First-principles data

ZrTiW2Si8 (space group C222), neutral silicon-site vacancy (next to 5 Si, 2 Ti, 2 W and 1 Zr), 24-atom cell, μi = μi(pure element) / r2SCAN / energy of formation: 1.53 eV
(110)-oriented Y4RuNi3 surface (space group P4/mmm), thickness t = 11.8 Å / r2SCAN / mean density of states in a window of roughly ±0.2 eV centred on EF: 0.708 states/eV per atom
CoPt3 (space group R-3m) / PBEsol+DMFT / max. long-lived d moment (PM state): 1.481 μB / largest unscreened (instantaneous) d-shell local moment: 1.870 μB / mass enhancement m*/m: 2.494
Ni2Cu3Al3 (space group P-62m), indium atom occupying an aluminum lattice site, 1 out of 9 / BEEF-vdW / mean density of states in a window of roughly ±0.4 eV centred on EF: 0.305 states/eV per atom
Ga3Al2NP4 (space group Cm), carbon atom occupying a phosphorus lattice site (site 1 of 4), 1 out of 12 / mTASK / computed width of the largest electronic gap close to EF: 1.967 eV / computed electronic gap between occupied and empty levels: 0.000 eV
K3AuSe2 (space group R-3c), neutral gold-site vacancy, 24 atoms/cell / HSE06 (remark: doubtful: two programs disagree under PBEsol) / largest local magnetic moment (spin contribution): 0.430 μB
BiRhF6 (space group R-3), silicon atom occupying a bismuth lattice site, 1 out of 4 / r2SCAN / lattice constant a: 5.141 Å / c: 14.67 Å / average bond length at the dopant site (6 nearest neighbors): 1.721 Å / atomic volume change ΔΩ/Ω0: -5.189 %
LaTl5S4 (space group C2/m) / HSE06 / computed band gap Eg: 1.54 eV
KN2O2SF5 (space group P21/m), hydrogen atom occupying an oxygen lattice site (2-fold site), 1 out of 8 / rVV10 / total spin moment per cell: 1 μB / largest local magnetic moment (spin contribution): 0.281 μB
(010)-oriented SrCa2In2Ge surface (space group Cmcm), thickness t = 17.5 Å / rev-vdW-DF2 (remark: doubtful: it includes the strain energy of another functional's geometry) / surface energy γ: 0.52 J/m²
Mg3Au2Ag2 (space group R-3m) / EAM (force field) / mean atomic volume: 19.0 Å3/atom
Ti4NiGaN2 (space group P-6m2) / HSE06 / computed band gap Eg: 0.00 eV
BaSrHfZrO6 (space group P21), Sc substituting for Ba, 1 in 4 / LC-ωPBE (remark: doubtful) / computed width of the largest electronic gap close to EF: 5.690 eV / computed electronic gap between occupied and empty levels: 5.690 eV
VMo2NbSe8 (space group P-6m2) / rVV10 / lattice constant a: 3.408 Å / c: 25.72 Å
CrB-type YSi / r2SCAN / lattice constant a: 4.285 Å / b-axis length: 10.57 Å / c: 3.836 Å [lab value: a = 4.25 Å (on the paper's own axes)]
PbPo (space group Fm-3m) / HSE06 / computed band gap Eg: 0.68 eV